Relaxed structures from a DFT study of a P vacancy near the interface of pseudomorphic In0.5Ga0.5As on InP(001)

They can include metastable forms and reference structures, such as a clean host or a free molecule. Learned potentials proposed many of the starting structures, and made any amorphous part.

A periodic cell (As56Ga24In72P39, net moment 1 μB), relaxed in r2SCAN:
191
Lattice="11.8138 0 0 0 11.8138 0 0 0 35.5036" pbc="T T T"
As 4.367 1.563 0.754
As 10.275 1.562 0.761
As 1.527 4.331 0.759
As 7.433 4.33 0.757
As 4.367 7.47 0.761
As 10.276 7.472 0.755
As 1.524 10.235 0.754
As 7.434 10.238 0.759
Ga 2.95 2.949 2.233
Ga 8.855 2.95 2.234
In 5.904 5.902 2.2
In 11.81 5.904 2.198
Ga 2.947 8.857 2.234
Ga 8.857 8.856 2.233
In 5.902 11.811 2.198
In 11.811 11.807 2.2
As 1.599 1.456 3.682
As 7.504 1.456 3.683
As 4.301 4.444 3.683
As 10.208 4.445 3.682
As 1.597 7.363 3.683
As 7.506 7.364 3.682
As 4.3 10.352 3.682
As 10.208 10.35 3.683
In 5.905 2.953 5.137
In 11.813 2.953 5.135
In 5.905 8.86 5.135
In 11.812 8.859 5.138
Ga 2.952 -0.001 5.163
Ga 2.951 5.905 5.163
Ga 8.859 5.906 5.163
Ga 8.858 11.812 5.163
As 4.317 1.477 6.618
As 10.224 1.478 6.616
As 1.587 4.43 6.619
As 7.494 4.429 6.617
As 4.317 7.384 6.616
As 10.224 7.384 6.619
As 1.587 10.336 6.617
As 7.494 10.336 6.619
In 0 0.003 8.094
In 5.908 0.003 8.097
Ga 2.954 2.955 8.079
Ga 8.861 2.955 8.077
In 0.001 5.91 8.097
In 5.907 5.909 8.095
Ga 2.954 8.862 8.077
Ga 8.861 8.863 8.079
As 1.596 1.487 9.553
As 7.505 1.488 9.554
As 4.312 4.426 9.554
As 10.218 4.425 9.553
As 1.599 7.396 9.555
As 7.504 7.394 9.553
As 4.311 10.331 9.553
As 10.22 10.333 9.554
Ga 2.955 0.004 11.012
Ga 8.864 0.006 11.013
In 0.003 2.958 11.032
In 5.911 2.96 11.033
Ga 2.957 5.912 11.014
Ga 8.863 5.912 11.012
In 0.007 8.87 11.034
In 5.91 8.865 11.032
As 4.319 1.465 12.486
As 10.229 1.467 12.491
As 1.592 4.452 12.488
As 7.499 4.454 12.492
As 4.323 7.373 12.492
As 10.23 7.375 12.485
As 1.594 10.362 12.498
As 7.499 10.359 12.488
Ga 2.957 2.959 13.925
Ga 8.867 2.962 13.929
Ga 2.963 8.868 13.934
Ga 8.868 8.869 13.924
In 0.005 0.013 13.998
In 5.909 0.007 13.986
In 0.006 5.918 13.987
In 5.913 5.917 13.995
As 1.607 1.527 15.432
As 7.509 1.517 15.419
As 4.309 4.4 15.42
As 10.219 4.412 15.423
As 1.607 7.425 15.425
As 7.522 7.428 15.424
As 4.319 10.311 15.431
As 10.216 10.311 15.425
Ga 8.86 0.01 16.85
Ga 2.96 5.911 16.85
Ga 2.958 0.007 16.856
In 0.013 2.987 16.938
In 5.913 2.962 16.928
Ga 8.872 5.921 16.86
In 0.007 8.871 16.933
In 5.936 8.877 16.938
As 4.372 1.385 18.347
As 10.259 1.408 18.325
As 7.457 4.542 18.345
As 4.394 7.272 18.326
As 1.55 10.448 18.346
As 1.547 4.568 18.372
As 10.281 7.295 18.36
As 7.48 10.446 18.373
In 11.793 0.03 19.919
In 2.967 2.967 19.909
In 8.864 2.975 19.916
In 2.98 8.842 19.869
In 5.915 0.016 19.962
In 5.926 5.913 19.966
In 0.007 5.952 20.003
In 8.9 8.87 19.952
P 1.448 1.514 21.373
P 7.389 1.507 21.417
P 4.442 4.421 21.416
P 10.354 4.418 21.425
P 7.385 7.419 21.426
P 1.497 7.473 21.437
P 4.446 10.292 21.375
P 10.407 10.34 21.437
In 2.73 11.597 22.792
In 8.883 0.003 22.865
In 0.003 2.939 22.912
In 5.864 2.913 22.91
In 2.956 5.931 22.866
In 8.921 5.97 22.882
In 5.891 8.865 22.914
In 0.332 9.198 22.992
P 4.302 1.347 24.265
P 1.484 4.443 24.345
P 7.394 4.442 24.333
P 10.477 7.522 24.276
P 7.394 10.346 24.345
P 10.423 1.376 24.384
P 4.333 7.465 24.387
In 2.949 2.908 25.779
In 8.88 2.917 25.801
In 5.872 5.925 25.803
In 11.796 5.936 25.786
In 8.89 8.842 25.786
In 2.748 8.985 25.825
In 0.133 11.6 25.812
In 5.862 11.809 25.779
P 1.479 1.429 27.262
P 7.358 1.463 27.257
P 4.419 4.404 27.258
P 10.334 4.431 27.259
P 1.441 7.368 27.314
P 7.386 7.377 27.26
P 4.39 10.34 27.267
P 10.329 10.302 27.309
In 8.839 0 28.749
In 5.902 2.947 28.749
In 11.798 2.93 28.726
In 5.888 8.843 28.729
In 2.957 0.002 28.782
In 2.955 5.882 28.752
In 8.847 5.892 28.751
In 11.787 8.833 28.8
P 4.427 1.486 30.246
P 10.319 1.477 30.224
P 1.47 4.396 30.219
P 7.38 4.412 30.233
P 4.419 7.378 30.224
P 1.475 10.321 30.242
P 7.368 10.316 30.219
P 10.305 7.363 30.257
In 2.943 2.946 31.738
In 8.854 2.945 31.733
In 5.9 5.899 31.693
In 11.807 5.882 31.694
In 2.948 8.848 31.733
In 8.837 8.852 31.736
In 5.902 11.803 31.697
In 11.802 11.807 31.692
P 1.46 1.445 33.195
P 7.373 1.444 33.194
P 4.428 4.448 33.194
P 10.335 4.439 33.199
P 1.464 7.345 33.189
P 7.364 7.351 33.199
P 4.429 10.349 33.194
P 10.329 10.353 33.189
In 5.901 2.946 34.648
In 11.806 8.852 34.642
In 11.808 2.943 34.656
In 2.948 5.901 34.706
In 8.854 5.9 34.704
In 5.898 8.854 34.656
In 2.946 11.805 34.701
In 8.855 11.807 34.706

A periodic cell (As56Ga24In72P39, charge +2, net moment 1 μB), relaxed in r2SCAN:
191
Lattice="11.8138 0 0 0 11.8138 0 0 0 35.5036" pbc="T T T"
As 4.374 1.568 0.775
As 10.28 1.567 0.776
As 1.531 4.335 0.777
As 7.438 4.335 0.774
As 4.373 7.474 0.776
As 10.279 7.474 0.775
As 1.531 10.241 0.772
As 7.438 10.242 0.777
In 5.906 -0.001 2.218
In -0.001 5.906 2.218
In 5.907 5.905 2.217
In 0 11.811 2.217
Ga 2.953 2.952 2.252
Ga 8.859 2.953 2.251
Ga 2.952 8.859 2.251
Ga 8.86 8.859 2.252
As 1.602 1.458 3.691
As 7.509 1.459 3.691
As 4.303 4.446 3.692
As 10.21 4.446 3.691
As 1.602 7.366 3.691
As 7.509 7.366 3.691
As 4.303 10.354 3.691
As 10.21 10.353 3.691
In 0 2.953 5.141
In 5.907 2.953 5.141
In 0 8.86 5.141
In 5.906 8.86 5.141
Ga 2.953 0 5.168
Ga 8.86 0 5.168
Ga 2.953 5.907 5.168
Ga 8.86 5.907 5.168
As 4.317 1.478 6.617
As 10.225 1.478 6.617
As 1.588 4.43 6.617
As 7.495 4.43 6.617
As 4.318 7.386 6.617
As 10.225 7.385 6.617
As 1.588 10.337 6.617
As 7.495 10.336 6.617
In 0 0.001 8.086
In 5.907 0.001 8.087
Ga 2.953 2.955 8.07
Ga 8.86 2.955 8.07
In 0 5.908 8.087
In 5.907 5.908 8.086
Ga 2.953 8.862 8.07
Ga 8.86 8.862 8.07
As 1.597 1.485 9.544
As 7.503 1.486 9.544
As 4.31 4.425 9.544
As 10.216 4.425 9.544
As 1.596 7.393 9.544
As 7.503 7.392 9.544
As 4.309 10.332 9.544
As 10.217 10.332 9.544
Ga 2.954 0.004 10.993
Ga 8.861 0.003 10.992
In 0 2.955 11.008
In 5.907 2.957 11.009
Ga 2.954 5.91 10.992
Ga 8.861 5.91 10.993
In 0 8.863 11.01
In 5.907 8.863 11.008
As 4.318 1.466 12.473
As 10.224 1.466 12.472
As 1.589 4.448 12.469
As 7.496 4.448 12.473
As 4.319 7.371 12.472
As 10.225 7.372 12.473
As 1.589 10.355 12.473
As 7.496 10.354 12.469
Ga 2.955 2.961 13.894
Ga 8.861 2.958 13.897
Ga 2.955 8.864 13.894
Ga 8.858 8.864 13.894
In 0.001 0.005 13.956
In 5.911 0.005 13.953
In 0 5.908 13.954
In 5.908 5.911 13.957
As 1.603 1.519 15.397
As 7.51 1.513 15.4
As 4.305 4.403 15.401
As 10.211 4.405 15.401
As 1.604 7.417 15.395
As 7.512 7.418 15.401
As 4.31 10.31 15.395
As 10.208 10.311 15.396
Ga 2.962 0.012 16.801
Ga 8.864 0.009 16.813
Ga 2.958 5.916 16.811
Ga 8.859 5.909 16.82
In 5.912 2.962 16.887
In 11.811 2.959 16.886
In 5.906 8.861 16.884
In 11.806 8.856 16.874
As 4.366 1.381 18.317
As 10.268 1.386 18.321
As 1.54 4.545 18.317
As 7.45 4.535 18.324
As 4.37 7.284 18.321
As 10.274 7.288 18.323
As 1.542 10.442 18.288
As 7.455 10.438 18.316
In 2.968 2.98 19.845
In 2.943 8.875 19.825
In 5.926 0.016 19.901
In 8.859 2.961 19.869
In 5.91 5.91 19.919
In 11.804 5.904 19.917
In 8.849 8.852 19.862
In 0.01 11.807 19.878
P 1.439 1.521 21.363
P 7.378 1.505 21.387
P 4.438 4.412 21.387
P 10.344 4.409 21.39
P 1.503 7.415 21.384
P 7.375 7.411 21.391
P 4.447 10.286 21.37
P 10.341 10.35 21.378
In 3.164 0.218 22.63
In 11.645 8.7 22.744
In 8.842 0.008 22.85
In 8.843 5.893 22.834
In 5.924 2.974 22.876
In 11.81 2.975 22.898
In 2.954 5.889 22.851
In 5.927 8.863 22.898
P 10.345 1.454 24.332
P 1.484 4.44 24.348
P 4.415 7.385 24.332
P 7.395 10.346 24.348
P 4.44 1.485 24.378
P 7.392 4.437 24.358
P 10.31 7.356 24.385
In 8.862 2.945 25.843
In 2.942 2.972 25.84
In 0.001 5.878 25.841
In 5.904 5.903 25.844
In 8.835 8.861 25.845
In 5.929 11.803 25.836
In 11.745 0.044 25.912
In 3.037 8.755 25.957
P 1.495 1.461 27.3
P 7.381 1.474 27.305
P 4.431 4.427 27.306
P 10.334 4.421 27.308
P 1.441 7.372 27.323
P 7.375 7.377 27.309
P 10.337 10.305 27.314
P 4.427 10.361 27.311
In 8.854 0.007 28.806
In 11.801 2.945 28.799
In 5.907 2.951 28.801
In 2.962 5.892 28.813
In 8.856 5.899 28.803
In 5.908 8.846 28.808
In 11.809 8.858 28.837
In 2.948 11.811 28.831
P 4.427 1.485 30.265
P 10.331 1.477 30.263
P 1.478 4.41 30.257
P 7.387 4.417 30.262
P 4.419 7.389 30.264
P 10.322 7.38 30.269
P 1.481 10.325 30.278
P 7.387 10.325 30.257
In 5.907 5.901 31.735
In 11.81 5.897 31.736
In 5.907 11.811 31.736
In 11.809 11.812 31.745
In 2.954 2.95 31.78
In 8.857 2.951 31.776
In 2.954 8.854 31.788
In 8.855 8.855 31.78
P 7.378 1.449 33.217
P 1.469 1.452 33.22
P 10.341 4.447 33.218
P 4.434 4.452 33.217
P 1.468 7.351 33.218
P 7.373 7.356 33.218
P 4.438 10.357 33.219
P 10.337 10.356 33.219
In 5.906 2.951 34.68
In 11.812 2.951 34.684
In 2.952 5.903 34.738
In 8.859 5.904 34.735
In 5.907 8.857 34.684
In 11.811 8.855 34.68
In 2.954 11.812 34.736
In 8.858 11.811 34.738

A periodic cell (As56Ga24In72P39, charge +3), relaxed in r2SCAN:
191
Lattice="11.8138 0 0 0 11.8138 0 0 0 35.5036" pbc="T T T"
As 4.37 1.555 0.749
As 10.272 1.554 0.749
As 7.436 4.315 0.745
As 4.366 7.46 0.747
As 10.275 7.46 0.749
As 1.528 10.216 0.742
As 1.53 4.316 0.751
As 7.436 10.224 0.751
Ga 2.953 2.939 2.231
Ga 8.857 2.939 2.23
In 5.905 5.891 2.182
In 11.812 5.892 2.187
Ga 2.95 8.844 2.229
Ga 8.859 8.846 2.231
In 5.905 11.8 2.186
In 11.813 11.795 2.18
As 1.596 1.442 3.669
As 7.504 1.445 3.672
As 4.3 4.444 3.672
As 10.206 4.443 3.672
As 1.597 7.351 3.673
As 7.503 7.351 3.671
As 4.299 10.35 3.671
As 10.207 10.35 3.672
In 5.905 2.948 5.125
In 11.813 2.946 5.124
In 5.905 8.854 5.125
In 11.812 8.854 5.126
Ga 2.952 5.901 5.166
Ga 8.858 5.901 5.166
Ga 2.95 11.807 5.165
Ga 8.859 11.808 5.166
As 4.312 1.483 6.607
As 10.22 1.484 6.608
As 1.581 4.423 6.609
As 7.489 4.423 6.608
As 4.312 7.391 6.609
As 10.22 7.39 6.608
As 1.582 10.33 6.608
As 7.489 10.33 6.608
In 5.905 0.004 8.089
In 11.812 0.003 8.089
Ga 2.951 2.956 8.086
Ga 8.857 2.957 8.086
In 5.905 5.91 8.089
In 11.812 5.911 8.091
Ga 2.95 8.864 8.087
Ga 8.858 8.864 8.087
As 1.589 1.487 9.547
As 7.495 1.489 9.549
As 4.305 4.438 9.547
As 10.21 4.439 9.547
As 7.496 7.394 9.547
As 4.304 10.346 9.548
As 10.212 10.345 9.548
As 1.588 7.397 9.55
Ga 2.95 0.014 11.027
Ga 8.857 0.013 11.025
In 5.904 2.968 11.033
In 11.811 2.966 11.028
Ga 2.95 5.92 11.025
Ga 8.856 5.919 11.027
In 5.904 8.873 11.028
In 11.812 8.877 11.036
As 4.311 1.486 12.489
As 10.22 1.486 12.486
As 1.581 4.459 12.484
As 7.487 4.46 12.492
As 4.315 7.39 12.486
As 10.218 7.392 12.487
As 1.582 10.372 12.495
As 7.487 10.365 12.484
Ga 2.947 2.978 13.942
Ga 8.86 2.976 13.943
Ga 2.953 8.88 13.941
Ga 8.853 8.882 13.941
In 5.904 0.02 13.989
In 11.811 0.033 14
In 5.904 5.932 13.999
In 11.81 5.927 13.99
As 1.589 1.549 15.436
As 7.502 1.528 15.42
As 4.295 4.43 15.427
As 10.209 4.43 15.428
As 1.596 7.436 15.419
As 7.502 7.441 15.432
As 4.306 10.332 15.425
As 10.206 10.335 15.419
Ga 2.946 0.027 16.855
Ga 8.86 0.031 16.864
In 5.907 2.984 16.925
Ga 2.947 5.94 16.872
Ga 8.862 5.938 16.873
In 5.906 8.891 16.948
In 11.807 8.884 16.925
In 0.001 3.009 16.96
As 4.356 1.408 18.333
As 10.271 1.41 18.345
As 7.442 4.561 18.342
As 1.538 10.459 18.334
As 1.511 4.623 18.388
As 4.352 7.319 18.358
As 10.279 7.317 18.358
As 7.476 10.448 18.36
In 5.924 0.037 19.925
In 2.955 3.015 19.875
In 8.865 2.996 19.906
In 2.9 8.863 19.922
In 11.784 11.801 19.943
In 5.903 5.937 19.959
In 8.898 8.884 19.957
In 0.004 6.032 20.059
P 1.427 1.547 21.359
P 7.364 1.539 21.386
P 4.418 4.448 21.404
P 10.352 4.44 21.409
P 7.376 7.429 21.408
P 4.455 10.301 21.379
P 10.39 10.327 21.465
P 1.419 7.585 21.563
In 3.173 0.257 22.609
In 8.855 0.037 22.826
In 2.904 5.938 22.848
In 5.925 3.013 22.891
In 11.789 2.974 22.927
In 8.894 5.961 22.867
In 5.942 8.89 22.927
In 0.122 9.201 23.245
P 10.364 1.417 24.341
P 1.484 4.439 24.349
P 7.436 4.444 24.348
P 4.438 7.363 24.322
P 10.379 7.437 24.344
P 7.436 10.346 24.348
P 4.452 1.493 24.368
In 0.077 11.499 25.534
In 2.903 2.921 25.842
In 8.885 2.907 25.822
In 5.914 5.859 25.834
In 11.781 5.89 25.801
In 5.941 11.785 25.805
In 8.858 8.815 25.855
In 3.108 8.642 26.024
P 1.418 1.302 27.138
P 7.38 1.458 27.286
P 4.414 4.391 27.284
P 10.341 4.401 27.283
P 1.43 7.332 27.328
P 7.364 7.346 27.301
P 4.437 10.346 27.293
P 10.366 10.314 27.251
In 11.811 2.841 28.679
In 8.882 11.791 28.738
In 5.899 2.925 28.772
In 2.953 5.846 28.798
In 8.858 5.868 28.774
In 5.911 8.825 28.789
In 11.787 8.861 28.789
In 2.907 11.804 28.755
P 4.407 1.45 30.221
P 10.335 1.45 30.227
P 1.456 4.332 30.195
P 7.383 4.391 30.241
P 4.413 7.362 30.242
P 10.326 7.358 30.238
P 1.481 10.304 30.246
P 7.403 10.31 30.221
In 2.946 2.918 31.732
In 8.863 2.922 31.73
In 5.905 5.879 31.699
In 11.812 5.85 31.669
In 2.947 8.832 31.747
In 8.856 8.831 31.737
In 5.902 11.785 31.68
In 11.81 11.788 31.701
P 1.466 1.427 33.197
P 7.372 1.424 33.181
P 4.427 4.425 33.186
P 10.341 4.424 33.188
P 1.46 7.314 33.176
P 7.372 7.336 33.193
P 4.437 10.337 33.188
P 10.337 10.335 33.191
In 5.905 2.928 34.636
In 11.812 2.931 34.646
In 5.905 8.839 34.645
In 11.811 8.826 34.633
In 2.95 5.882 34.694
In 8.861 5.883 34.694
In 2.954 11.79 34.697
In 8.855 11.791 34.695

A periodic cell (As56Ga24In72P39, charge +3), relaxed in r2SCAN:
191
Lattice="11.8138 0 0 0 11.8138 0 0 0 35.5036" pbc="T T T"
As 4.372 1.571 0.789
As 10.278 1.571 0.791
As 1.529 4.337 0.793
As 7.435 4.337 0.792
As 4.371 7.477 0.791
As 10.277 7.476 0.789
As 1.528 10.244 0.793
As 7.436 10.244 0.793
In 5.903 0.002 2.234
In 11.81 0.002 2.235
In 5.904 5.908 2.235
In 11.81 5.908 2.234
Ga 2.951 2.953 2.268
Ga 8.858 2.954 2.268
Ga 2.951 8.86 2.268
Ga 8.858 8.86 2.268
As 1.601 1.46 3.701
As 7.508 1.46 3.7
As 4.302 4.447 3.7
As 10.209 4.447 3.7
As 1.601 7.367 3.7
As 7.508 7.367 3.701
As 4.302 10.354 3.7
As 10.209 10.353 3.701
In -0.001 2.954 5.148
In 5.906 2.954 5.148
In -0.001 8.861 5.148
In 5.906 8.861 5.147
Ga 2.952 0 5.175
Ga 8.859 0 5.175
Ga 2.952 5.907 5.175
Ga 8.859 5.907 5.175
As 4.318 1.478 6.619
As 10.225 1.478 6.619
As 1.588 4.429 6.619
As 7.495 4.429 6.619
As 4.318 7.385 6.619
As 10.225 7.384 6.619
As 1.588 10.336 6.619
As 7.495 10.336 6.619
In 0.001 0 8.084
In 5.908 0.001 8.084
Ga 2.954 2.954 8.067
Ga 8.861 2.953 8.067
In 0 5.907 8.084
In 5.907 5.907 8.084
Ga 2.954 8.861 8.067
Ga 8.861 8.86 8.067
As 1.598 1.484 9.539
As 7.505 1.483 9.539
As 4.311 4.424 9.539
As 10.218 4.424 9.539
As 1.598 7.391 9.539
As 7.505 7.39 9.539
As 4.311 10.331 9.538
As 10.218 10.331 9.538
Ga 2.957 0.003 10.98
Ga 8.863 0.001 10.981
In 0.001 2.954 10.997
In 5.908 2.954 10.996
Ga 2.955 5.908 10.981
Ga 8.862 5.907 10.981
In 0 8.86 10.996
In 5.908 8.861 10.996
As 4.32 1.465 12.461
As 10.226 1.465 12.461
As 1.591 4.446 12.457
As 7.498 4.445 12.459
As 4.321 7.37 12.46
As 10.226 7.37 12.461
As 1.591 10.352 12.456
As 7.498 10.351 12.457
In 0.005 0.001 13.932
In 5.915 0.004 13.933
Ga 2.958 2.96 13.874
Ga 8.862 2.957 13.877
In 0.001 5.904 13.934
In 5.912 5.908 13.936
Ga 2.955 8.864 13.871
Ga 8.859 8.861 13.875
As 1.606 1.514 15.376
As 7.512 1.513 15.383
As 4.309 4.401 15.383
As 10.209 4.404 15.384
As 1.606 7.416 15.375
As 7.515 7.413 15.384
As 4.309 10.31 15.374
As 10.211 10.309 15.376
Ga 2.969 0.015 16.773
Ga 8.871 0.01 16.781
Ga 2.963 5.919 16.779
Ga 8.858 5.905 16.798
In 11.804 8.85 16.844
In 5.901 8.854 16.849
In 11.807 2.948 16.852
In 5.915 2.962 16.864
As 4.368 1.382 18.301
As 10.265 1.386 18.305
As 1.539 4.539 18.275
As 7.45 4.534 18.311
As 4.372 7.279 18.303
As 10.273 7.287 18.305
As 1.543 10.442 18.257
As 7.451 10.437 18.275
In 2.968 2.995 19.804
In 8.86 2.96 19.848
In 2.944 8.88 19.781
In 8.828 8.853 19.815
In 0.018 11.806 19.838
In 5.944 0.017 19.86
In 5.911 5.909 19.899
In 11.805 5.88 19.871
P 1.434 1.533 21.336
P 1.516 7.394 21.345
P 4.461 10.279 21.339
P 10.322 10.361 21.342
P 7.378 1.505 21.376
P 4.437 4.41 21.374
P 10.343 4.409 21.378
P 7.376 7.411 21.376
In 3.266 0.314 22.504
In 11.502 8.55 22.565
In 2.947 5.873 22.837
In 8.831 5.883 22.819
In 8.824 11.812 22.838
In 0.007 2.989 22.881
In 5.925 2.976 22.862
In 5.94 8.871 22.88
P 10.307 1.494 24.313
P 1.481 4.443 24.347
P 7.382 4.44 24.348
P 4.442 7.36 24.312
P 7.388 10.35 24.347
P 4.437 1.488 24.377
P 10.3 7.35 24.387
In 5.938 0 25.835
In 2.946 2.99 25.834
In 11.811 5.869 25.839
In 8.817 8.865 25.838
In 8.831 2.98 25.853
In 5.924 5.887 25.854
In 11.494 0.31 26.163
In 3.255 8.549 26.161
P 1.514 1.501 27.345
P 7.376 1.481 27.317
P 4.427 4.433 27.316
P 10.33 4.43 27.319
P 1.424 7.359 27.349
P 7.374 7.384 27.319
P 4.448 10.383 27.343
P 10.306 10.294 27.35
In 5.902 2.958 28.822
In 8.852 5.907 28.824
In 8.82 0.013 28.856
In 11.798 2.986 28.853
In 2.957 5.876 28.855
In 0.004 8.872 28.883
In 5.929 8.853 28.852
In 2.937 11.805 28.882
P 4.423 1.493 30.281
P 10.324 1.486 30.278
P 1.476 4.423 30.304
P 7.383 4.424 30.274
P 4.417 7.394 30.278
P 10.318 7.388 30.283
P 1.477 10.331 30.317
P 7.381 10.33 30.304
In 5.893 0.01 31.775
In 11.797 0.012 31.778
In 2.954 2.949 31.818
In 8.85 2.96 31.801
In 5.904 5.905 31.758
In 11.8 5.915 31.775
In 2.958 8.851 31.824
In 8.859 8.855 31.818
P 1.464 1.456 33.242
P 7.375 1.458 33.236
P 4.433 4.458 33.236
P 10.333 4.453 33.236
P 1.466 7.359 33.243
P 7.369 7.358 33.236
P 4.432 10.362 33.243
P 10.334 10.363 33.242
In 5.903 2.958 34.705
In 11.807 2.959 34.708
In 5.905 8.861 34.708
In 11.809 8.864 34.708
In 2.947 0.001 34.764
In 8.852 0.004 34.764
In 2.95 5.905 34.764
In 8.853 5.907 34.76

A periodic cell (As56Ga24In72P39, charge -3, net moment 2 μB), relaxed in r2SCAN:
191
Lattice="11.8138 0 0 0 11.8138 0 0 0 35.5036" pbc="T T T"
As 10.27 1.544 0.738
As 4.365 1.551 0.742
As 1.522 4.319 0.743
As 7.427 4.319 0.739
As 4.364 7.454 0.737
As 10.272 7.455 0.742
As 1.52 10.224 0.737
As 7.428 10.226 0.743
Ga 2.947 2.94 2.218
Ga 8.854 2.936 2.21
In 5.9 5.892 2.179
In 11.806 5.89 2.187
Ga 2.949 8.846 2.21
Ga 8.854 8.845 2.217
In 5.899 11.798 2.186
In 11.806 11.795 2.179
As 1.591 1.444 3.672
As 7.501 1.448 3.675
As 4.297 4.435 3.675
As 10.2 4.428 3.671
As 1.594 7.355 3.674
As 7.499 7.352 3.673
As 4.294 10.336 3.672
As 10.203 10.34 3.675
In 0 2.949 5.128
In 5.904 2.946 5.133
In 5.906 8.857 5.129
In 11.811 8.852 5.133
Ga 2.95 5.902 5.154
Ga 8.862 5.901 5.15
Ga 2.955 11.808 5.151
Ga 8.857 11.808 5.154
As 4.313 1.47 6.614
As 10.223 1.473 6.613
As 1.583 4.428 6.615
As 7.49 4.429 6.614
As 4.315 7.38 6.614
As 10.22 7.376 6.614
As 1.584 10.335 6.614
As 7.49 10.335 6.615
In 0.003 0.005 8.101
In 5.912 0.007 8.095
Ga 2.96 2.96 8.078
Ga 8.864 2.959 8.077
In 0.005 5.914 8.096
In 5.91 5.911 8.101
Ga 2.957 8.866 8.078
Ga 8.867 8.867 8.077
As 1.599 1.494 9.561
As 7.503 1.494 9.56
As 4.31 4.43 9.563
As 10.219 4.43 9.559
As 1.596 7.402 9.562
As 7.504 7.401 9.559
As 4.314 10.336 9.559
As 10.216 10.337 9.562
Ga 2.96 0.012 11.024
Ga 8.873 0.021 11.025
In 0.007 2.968 11.046
In 5.916 2.971 11.045
Ga 2.965 5.927 11.026
Ga 8.866 5.921 11.023
In 0.008 8.881 11.045
In 5.913 8.873 11.047
As 4.324 1.476 12.501
As 10.231 1.48 12.509
As 1.594 4.465 12.501
As 7.499 4.465 12.507
As 4.324 7.385 12.511
As 10.23 7.383 12.499
As 1.593 10.372 12.508
As 7.501 10.373 12.5
Ga 2.961 2.973 13.947
Ga 8.87 8.883 13.945
In 0.018 0.034 14.018
In 5.916 0.02 14.014
Ga 8.873 2.981 13.951
In 0.011 5.933 14.012
In 5.917 5.93 14.02
Ga 2.961 8.88 13.954
As 7.52 1.533 15.44
As 4.309 4.414 15.443
As 10.223 4.425 15.445
As 7.515 7.447 15.447
As 4.301 10.333 15.443
As 10.234 10.32 15.432
As 1.605 1.552 15.459
As 1.614 7.43 15.452
Ga 2.953 0.025 16.893
Ga 8.886 0.021 16.869
Ga 2.955 5.906 16.906
Ga 8.879 5.939 16.883
In 0.018 3.017 16.989
In 5.908 2.967 16.958
In 0.018 8.886 16.965
In 5.899 8.888 16.96
As 7.46 10.468 18.34
As 4.352 1.408 18.378
As 10.297 1.4 18.361
As 7.456 4.555 18.354
As 4.353 7.303 18.373
As 10.299 7.297 18.376
As 1.552 10.461 18.383
As 1.553 4.569 18.451
In 8.883 2.985 19.918
In 8.861 8.877 19.911
In 0.016 0.038 20.017
In 5.915 0.022 19.965
In 2.916 2.903 20.025
In 5.897 5.912 19.977
In 2.946 8.868 19.978
In 0.042 6.018 20.083
P 7.356 1.559 21.395
P 4.402 4.449 21.434
P 10.393 4.399 21.423
P 7.416 7.378 21.399
P 4.502 10.3 21.387
P 10.302 10.353 21.386
P 1.555 1.354 21.558
P 1.4 7.604 21.585
In 8.838 0.046 22.84
In 0.036 2.895 22.914
In 5.865 2.969 22.926
In 8.904 5.901 22.884
In 2.925 5.99 22.889
In 5.937 8.831 22.886
In 0.017 9.31 23.211
In 2.902 11.38 23.162
P 4.411 1.415 24.31
P 1.487 4.439 24.349
P 10.355 7.424 24.315
P 7.398 10.347 24.344
P 10.379 1.397 24.367
P 7.393 4.439 24.351
P 4.388 7.459 24.379
In 2.89 9.332 25.537
In 0.034 11.314 25.513
In 5.93 0.035 25.818
In 2.922 2.864 25.787
In 8.91 2.94 25.794
In 5.85 5.906 25.798
In 0.031 5.978 25.798
In 8.833 8.809 25.82
P 1.386 1.275 27.107
P 1.563 7.537 27.136
P 7.413 1.502 27.293
P 4.385 4.394 27.259
P 10.382 4.438 27.257
P 7.352 7.333 27.296
P 10.286 10.287 27.309
P 4.489 10.358 27.306
In 0.029 2.851 28.633
In 5.888 2.953 28.735
In 8.872 5.871 28.738
In 2.913 5.958 28.651
In 0.013 8.82 28.7
In 2.934 11.812 28.691
In 5.905 8.841 28.756
In 8.854 11.801 28.754
P 1.472 4.394 30.137
P 4.402 1.471 30.209
P 10.345 1.472 30.214
P 7.383 4.405 30.229
P 4.403 7.365 30.216
P 10.342 7.364 30.215
P 1.477 10.312 30.205
P 7.385 10.312 30.245
In 11.812 5.85 31.637
In 8.861 2.928 31.704
In 2.938 2.96 31.674
In 5.893 5.892 31.669
In 2.935 8.842 31.699
In 8.871 8.838 31.705
In 0.004 11.791 31.662
In 5.879 11.795 31.667
P 1.469 1.449 33.164
P 7.365 1.431 33.172
P 4.422 4.432 33.172
P 10.337 4.428 33.178
P 1.455 7.322 33.16
P 7.373 7.344 33.175
P 4.416 10.337 33.181
P 10.345 10.339 33.178
In 5.896 2.935 34.622
In 11.807 2.928 34.628
In 5.898 8.841 34.626
In 11.811 8.83 34.621
In 2.943 5.888 34.674
In 8.852 5.886 34.676
In 2.938 11.802 34.676
In 8.852 11.79 34.672
